Computed values

formula	case	functional	remark	result
Br-exchanged hydroxylated wurtzite ZnO(0001) (initially 5.6 bridging OH per nm², 3.7 OH per nm² converted to Br)	reaction OH(surface) + 1/2 Br2(g) → Br(surface) + 1/2 O2(g) + 1/2 H2(g), lateral cell area of 1.08 nm²	HSE06//r²SCAN+rVV10	not checked against measurements; the polar slab has an unscreened field	coverage-averaged reaction energy, 0 → this coverage 0.78 eV
dissociation of adsorbed CHOH into adsorbed CH and adsorbed OH on the Ru/Si-terminated (110) surface of CsCl-type RuSi	-	harmonic transition-state theory on r²SCAN+rVV10//rev-vdW-DF2	the same calculation in rev-vdW-DF2 missed its lab check on barriers	log10 of the forward rate constant in s⁻¹ at 200 °C 3.3; log10 of the forward rate constant in s⁻¹ at 300 °C 4.9; log10 of the forward rate constant in s⁻¹ at 400 °C 6.0; log10 of the reverse rate coefficient in s⁻¹ per surface site at 300 °C, for unit coverages of the reacting species -0.3